compound  symmetry  system  functional  ionization potential [eV]
ordered Rb1.5Na0.5CrO4(11-20) slab  P-3m1, No. 164  spin polarisation off  r2SCAN  6.6
Cs2S3(110) slab  Cmc21, No. 36  -  r2SCAN+rVV10  3.6
Sr2Zr7O16(11-23) slab  R-3, No. 148  -  r2SCAN  6.5
weberite-type La3TaO7  Cmcm  (101) surface  r2SCAN  5.9